isolated neutral B–Sr atom pair, lowest potential curve found, separated-atom asymptote set to zero; scalar-relativistic PBE0 (remark: not checked against measurements); interaction energy (1.5 Å apart): 5.818 eV; interaction energy (1.6 Å apart): 3.994 eV; interaction energy (1.8 Å apart): 1.657 eV; interaction energy (2 Å apart): -0.008 eV; interaction energy (2.2 Å apart): -0.810 eV
isolated neutral Cl–Zr atom pair, lowest potential curve found, separated-atom asymptote set to zero; scalar-relativistic Hartree-Fock (remark: not checked against measurements); interaction energy (2 Å apart): -1.998 eV
isolated neutral Br–Hg atom pair, lowest potential curve found, separated-atom asymptote set to zero; scalar-relativistic Hartree-Fock (remark: not checked against measurements); interaction energy (0.35 Å apart): 9589.2 eV; interaction energy (0.4 Å apart): 6622.0 eV; interaction energy (0.45 Å apart): 4675.2 eV; interaction energy (0.5 Å apart): 3326.4 eV; interaction energy (0.6 Å apart): 1775.0 eV; interaction energy (0.7 Å apart): 1029.4 eV
isolated neutral Li–Mo atom pair, lowest potential curve found, separated-atom asymptote set to zero; scalar-relativistic ωB97M-V (remark: not checked against measurements); interaction energy (0.1 Å apart): 8638.3 eV; interaction energy (0.125 Å apart): 5963.3 eV; interaction energy (0.15 Å apart): 4313.8 eV; interaction energy (0.2 Å apart): 2514.9 eV; interaction energy (0.25 Å apart): 1632.4 eV; interaction energy (0.3 Å apart): 1124.4 eV
isolated neutral Mn–Ba atom pair, lowest potential curve found, separated-atom asymptote set to zero; scalar-relativistic CCSD(T) (remark: not checked against measurements); interaction energy (0.4 Å apart): 4083.3 eV; interaction energy (0.45 Å apart): 2919.9 eV; interaction energy (0.5 Å apart): 2086.9 eV; interaction energy (0.6 Å apart): 1126.0 eV; interaction energy (0.7 Å apart): 661.6 eV; interaction energy (0.8 Å apart): 409.1 eV
isolated neutral Sb–Cs atom pair, lowest potential curve found, separated-atom asymptote set to zero; scalar-relativistic CCSD(T) (remark: not checked against measurements); interaction energy (1 Å apart): 332.8 eV; interaction energy (1.1 Å apart): 221.2 eV; interaction energy (1.2 Å apart): 151.1 eV; interaction energy (1.3 Å apart): 105.4 eV; interaction energy (1.4 Å apart): 74.38 eV; interaction energy (1.5 Å apart): 52.62 eV
isolated neutral Li–Mg atom pair, lowest potential curve found, separated-atom asymptote set to zero; scalar-relativistic ωB97M-V (remark: not checked against measurements); interaction energy (0.6 Å apart): 85.84 eV; interaction energy (0.7 Å apart): 52.82 eV; interaction energy (0.8 Å apart): 33.80 eV; interaction energy (0.9 Å apart): 22.67 eV; interaction energy (1 Å apart): 15.99 eV; interaction energy (1.1 Å apart): 11.82 eV
an isolated pair of neutral Cr and Y atoms, lowest electronic state found, relative to the separate atoms; scalar-relativistic MP2 (remark: not checked against measurements; far from CCSD(T), as second order isn't enough); interaction energy (1.3 Å apart): 21.83 eV; interaction energy (1.5 Å apart): 5.400 eV